Calculated properties

When Cu substituting for Ge (Cu_Ge) in tetragonal GeO2 (charge -2, spin 1/2, about C2h symmetry, nucleus: Ge with 6 O at 1.83 to 1.96 Å, 3.38 Å from the atom with the most spin, mean of 2 alike) is calculated with r²SCAN on HSE06 geometries (remark: the sign means little, as η is near 1), the germanium-73 quadrupole coupling constant (QCC) is -8.98 MHz.